DFT results

FePdTeO6 (P42nm), (100) surface, ending in O over 2 O, from the bulk band edges
functional: r²SCAN
electron affinity (EA): 6.6 eV

C₁₈H₁₂CuKN₂O₂(011) (P-1, no. 2), terminated by H (out of COH), with H (out of CH₂), C (out of CuC₂NH), CH (out of C₄H), C (out of CH₂), N, 2 H (out of CH₂), 3 C (out of C₄H), CuCNH (out of CuC₂NH), CH (out of CH₂), C, 2 C, CO (out of COH) and C₂H beneath, from the bulk band edges
functional: HSE06
electron affinity (EA): 2.0 eV

CaS₂Se₂Y₂(10-1) (P2/m, no. 10), terminated by a half layer of YS₂, with Se beneath, from the bulk band edges
functional: r²SCAN+rVV10
electron affinity (EA): 4.4 eV

Ba₂GaTe₅Y(100) (Cmc2₁, no. 36), Ba2GaTe5Y-terminated, with Ba2GaTe5Y beneath, from the bulk band edges
functional: r²SCAN+rVV10
electron affinity (EA): 4.1 eV

chalcopyrite BeSiN2 (I-42d), (110) surface, ending in BeSiN2 over BeSiN2, from the bulk band edges
functional: HSE06
electron affinity (EA): 2.8 eV

Ag₂CuTe₄V(001) (P-42m, no. 111), terminated by a half layer of Cu, with 2 Te beneath, from the bulk band edges
functional: HSE06
electron affinity (EA): 3.5 eV

PtSnTe (P213), (210) surface, ending in Sn over Pt, from the bulk band edges
functional: r²SCAN
electron affinity (EA): 4.5 eV

CsO₆UV(100) (P2₁/c, no. 14), Cs-terminated, with O beneath, from the bulk band edges
functional: HSE06
electron affinity (EA): 2.4 eV

BeO₄Zn₃(100) (Pmn2₁, no. 31), ZnBeO₂-terminated, with O beneath, from the bulk band edges
functional: HSE06
electron affinity (EA): 4.0 eV

Cu₂O₄W(010) (P-1, no. 2), terminated by a half layer of O, with a half layer of O and CuW beneath, from the bulk band edges
functional: HSE06
electron affinity (EA): 4.4 eV

CaV2O4 (C2221), (001) surface, ending in CaO over O, from the bulk band edges
functional: r²SCAN+U
electron affinity (EA): 1.3 eV

AgFSrTe(100) (P4/nmm, no. 129), AgFSrTe-terminated, with AgFSrTe beneath, from the bulk band edges
functional: r²SCAN
electron affinity (EA): 2.2 eV

lithium sodium carbonate(010) (P1, no. 1), Na-terminated, with Na and O beneath, from the bulk band edges
functional: r²SCAN
electron affinity (EA): -0.5 eV

HfNi₄Sb₄Ti₂(110) (I-42m, no. 121), HfNi₂Sb₂-terminated, with Ni beneath, from the bulk band edges
functional: HSE06
electron affinity (EA): 3.9 eV

AlNOZn(110) (Pmc2₁, no. 26), AlNOZn-terminated, with AlNOZn beneath, from the bulk band edges
functional: r²SCAN
electron affinity (EA): 3.4 eV

BiSeTe(001) (C2/m, no. 12), BiTe-terminated, with Se beneath, from the bulk band edges
functional: HSE06
electron affinity (EA): 4.1 eV

O₇Sc₃W(110) (C222₁, no. 20), terminated by a half layer of O, with 2 O, O, Sc₂W₂, O, 2 O, 2 O and 2 O beneath, from the bulk band edges
functional: r²SCAN+U
electron affinity (EA): 4.2 eV

Gd₂O₄Sr(001) (Pnma, no. 62), O-terminated, with O and Sr beneath, from the bulk band edges
functional: r²SCAN
electron affinity (EA): 1.5 eV

Na2Sn(OH)6 (R-3), (01-12) surface, ending in H over O and Na, from the bulk band edges
functional: HSE06
electron affinity (EA): 1.5 eV

NiSi₆₄(111) (P-43m, no. 215), Ni-terminated, with 16 Si beneath, from the bulk band edges
functional: HSE06
electron affinity (EA): 4.3 eV

KO₁₂PS₂Sb₂(011) (P-1, no. 2), K-terminated, with O beneath, from the bulk band edges
functional: r²SCAN
electron affinity (EA): 1.5 eV

α-Cl₃Gd₂N(110), terminated by a half layer of Cl, with Cl, pattern: 2 of 2 that end so beneath, from the bulk band edges
functional: r²SCAN
electron affinity (EA): 2.9 eV

BaLa₂S₅Zn(112) (I4/mcm, no. 140), terminated by a half layer of Zn₂S₂, with S beneath, from the bulk band edges
functional: r²SCAN
electron affinity (EA): 3.8 eV

Ca₅MnO₆(101) (C2/m, no. 12), Ca₅MnO₆-terminated, with Ca₅MnO₆ beneath, from the bulk band edges
functional: r²SCAN+U
electron affinity (EA): 0.2 eV